DFT results

* ordered LaPd₂Ga₀.₅Al₁.₅ (P4̄m2, tetragonal): PET-OMat-S (machine-learned potential) elastic constant C44 22.19 GPa, Poisson's ratio νH in the Hill approximation 0.426, longitudinal wave speed cL in a polycrystal 3.955 km s⁻¹, isotropic aggregate VS 1.421 km s⁻¹, θD from elastic constants 177.1 K
* Ni₇Ga (I4/mmm, tetragonal): MACE-MPA-0 (machine-learned potential) elastic constant C44 115.3 GPa, Poisson's ratio νH in the Hill approximation 0.314, longitudinal wave speed cL in a polycrystal 5.756 km s⁻¹, isotropic aggregate VS 2.999 km s⁻¹, θD from elastic constants 446.7 K
* Cu₅PdNi₂ (I4/mmm, tetragonal): EAM (force field) elastic constant C44 71.17 GPa, Poisson's ratio νH in the Hill approximation 0.324, longitudinal wave speed cL in a polycrystal 4.487 km s⁻¹, isotropic aggregate VS 2.288 km s⁻¹, θD from elastic constants 333.2 K
* PdTl₆ (P4/mmm, tetragonal): SevenNet-l3i5 (machine-learned potential) elastic constant C44 3.98 GPa, Poisson's ratio νH in the Hill approximation 0.435, longitudinal wave speed cL in a polycrystal 1.785 km s⁻¹, isotropic aggregate VS 0.607 km s⁻¹, θD from elastic constants 66.68 K
* Hf₃Nb₂O₁₀ (R3̄m, rhombohedral): PET-OMat-S (machine-learned potential) elastic constant C44 171.9 GPa, Poisson's ratio νH in the Hill approximation 0.281, longitudinal wave speed cL in a polycrystal 6.764 km s⁻¹, isotropic aggregate VS 3.734 km s⁻¹, θD from elastic constants 560.4 K
* ordered Zn₀.₅Hg₀.₅S₀.₂₅Te₀.₇₅ (P3m1, trigonal): DFT-r2SCAN elastic constant C44 13.06 GPa, Poisson's ratio νH in the Hill approximation 0.341, longitudinal wave speed cL in a polycrystal 3.251 km s⁻¹, isotropic aggregate VS 1.595 km s⁻¹, θD from elastic constants 172.5 K
* PdTl2F5 (P4/mmm): SevenNet-l3i5 (machine-learned potential) elastic constant C44 6.44 GPa, Poisson's ratio νH in the Hill approximation 0.306, longitudinal wave speed cL in a polycrystal 2.353 km s⁻¹, isotropic aggregate VS 1.244 km s⁻¹, θD from elastic constants 151.4 K
* ScAgNiGa (P6₃mc, hexagonal): PET-OMat-S (machine-learned potential) elastic constant C44 38.32 GPa, Poisson's ratio νH in the Hill approximation 0.334, longitudinal wave speed cL in a polycrystal 4.727 km s⁻¹, isotropic aggregate VS 2.361 km s⁻¹, θD from elastic constants 308.4 K